We ran LAK with a full core hole on r²SCAN geometries on an O atom (of a hydroxyl; neighbours Ga at 1.90 Å (which has 4 O), Ga at 1.90 Å (4 O); H at 0.969 Å; 0.97 Å from the defect) at interstitial H (charge +1; as a hydroxyl; nearest metals Ga at 2.5 Å, Ga at 2.5 Å, Ga at 2.8 Å, Zn at 3.1 Å and Zn at 3.3 Å) in amorphous ternary oxide containing gallium and zinc in a mole ratio of 5 to 1 (remark: such values missed their lab check; a learned potential made the glass) and found that its shift of the onset of the O K-edge absorption (relative to the same atom without the defect) is 2.54 eV and its shift of the centroid of the O K-edge absorption (relative to the same atom without the defect) is 1.34 eV.

When a Ga atom (bonded to 4 O; 2.55 Å from the defect) at interstitial H (charge +1; as a hydroxyl; nearest metals Ga at 2.4 Å, In at 2.5 Å, Ga at 2.5 Å, Ga at 2.8 Å and Ga at 3.0 Å) in amorphous In-Ga-Zn-O (In:Ga:Zn = 2:3:1) is calculated with LAK on r²SCAN geometries (remark: such values missed their lab check; a learned potential made the glass; includes a lasting rearrangement of the glass), the quadrupole coupling C_Q of ⁷¹Ga is 15.2 MHz.